First-principles data

zirconium disilicide in Cmcm, solute Pd atoms, rich limits set by the pure elements or spontaneous vacancies, ignoring other compounds by r2SCAN (remark: this method missed its lab check) => activation energy for Zr-vacancy-mediated diffusion at equilibrium under Zr-rich conditions, referenced to the most stable site 10.35 eV, Q (V_Si mechanism, equilibrium, Zr-rich, from the most stable site) 1.68 eV, Q (V_Zr mechanism, equilibrium, Si-rich, from the most stable site) 6.39 eV, activation energy for Si-vacancy-mediated diffusion at equilibrium under Si-rich conditions, referenced to the most stable site 2.47 eV
zirconium boride in P6/mmm, solute Li atoms, rich limits set by the pure elements or spontaneous vacancies, ignoring other compounds by optB86b-vdW on r²SCAN geometries (remark: the same calculation in r2SCAN missed its lab check; may not be converged with the cell's size; this route is in doubt) => activation energy for Zr-vacancy-mediated diffusion at equilibrium under Zr-rich conditions, referenced to the most stable site 10.29 eV, Q (V_Zr mechanism, equilibrium, B-rich, from the most stable site) 7.13 eV